{"formula": "Ba3Sr4Ag4", "sg": "Immm, #71", "xc": "r²SCAN", "volume magnetization μ0M [T]": 0.003, "spin polarization at the Fermi level [%]": 2}
{"formula": "LiSrMnBr6", "sg": "P312, #149", "xc": "r²SCAN+U+rVV10", "volume magnetization μ0M [T]": 0.18, "spin polarization at the Fermi level [%]": 100}
{"formula": "Pd14PtAl", "sg": "Amm2, #38", "xc": "r²SCAN", "volume magnetization μ0M [T]": 0.20, "spin polarization at the Fermi level [%]": -53}
{"formula": "Fr2NaCaF6", "sg": "Fm-3m, #225", "xc": "r²SCAN", "volume magnetization μ0M [T]": 0.062, "spin polarization at the Fermi level [%]": -100}
{"formula": "Tutton salt Rb2Co(SeO4)2·6H2O", "xc": "r²SCAN+U", "volume magnetization μ0M [T]": 0.097}
{"formula": "Ta2NbSe2S4", "sg": "P3m1, #156", "xc": "r²SCAN+rVV10", "volume magnetization μ0M [T]": 0.14, "spin polarization at the Fermi level [%]": -39}
{"formula": "Cu2PuS3", "sg": "P21/m, #11", "xc": "r²SCAN+rVV10", "volume magnetization μ0M [T]": 0.41, "spin polarization at the Fermi level [%]": 76}
{"formula": "TaFeCoPt", "sg": "Pmmm, #47", "xc": "r²SCAN", "volume magnetization μ0M [T]": 0.42, "spin polarization at the Fermi level [%]": -79}
{"formula": "CuMn5Cl12", "sg": "C2/m", "xc": "r²SCAN+U+rVV10", "volume magnetization μ0M [T]": 0.69}
{"formula": "Pa3NpN7", "sg": "Cmcm, #63", "xc": "r²SCAN", "volume magnetization μ0M [T]": 0.075}
{"formula": "Gd2RuAl3", "sg": "P63/mmc, #194", "xc": "r²SCAN", "volume magnetization μ0M [T]": 1.47, "spin polarization at the Fermi level [%]": 11}
{"formula": "La6CoRh2", "sg": "P21/c", "xc": "r²SCAN", "volume magnetization μ0M [T]": 0.015, "spin polarization at the Fermi level [%]": 5}
{"formula": "Fe4NiIr7", "sg": "P-3m1, #164", "xc": "r²SCAN", "volume magnetization μ0M [T]": 0.082, "spin polarization at the Fermi level [%]": -6}
{"formula": "La6Co13Pb", "sg": "I4/mcm", "xc": "r²SCAN", "volume magnetization μ0M [T]": 0.63, "spin polarization at the Fermi level [%]": -30}
{"formula": "Ca5Zn2", "sg": "C2/c, #15", "xc": "r²SCAN", "volume magnetization μ0M [T]": 0.005, "spin polarization at the Fermi level [%]": -5}
{"formula": "Ba3Ag2Ge3", "sg": "Cmcm, #63", "xc": "r²SCAN", "volume magnetization μ0M [T]": 0.026, "spin polarization at the Fermi level [%]": 22}